Calculated properties

WC run on ZrTiNb2Si2 (P4mm) (remark: doubtful: it includes the strain energy of another functional's geometry) finished: formation energy = -0.67 eV/atom
AM05 run on Sr2Ge (Fm-3m) (remark: without LO-TO splitting) finished: highest Γ-point phonon frequency = 122 1/cm
rVV10 run on Mo2S2SeTe (Cm), +1% biaxial strain in the (100) plane finished: energy difference ΔE with respect to the unstrained lattice = 2.541 meV atom⁻¹, average in-plane stress (tensile positive) = 1.917 GPa
r²SCAN run on MgZn2In2O6 (R3m), +2% biaxial strain in the (11-20) plane, other dimensions held finished: minimum optical phonon frequency ω_min at the Γ point (imaginary modes negative) = 57.06 1/cm, orientationally averaged electronic relative permittivity ε_r,∞ = 4.147, static refractive index n(0) averaged over directions = 2.037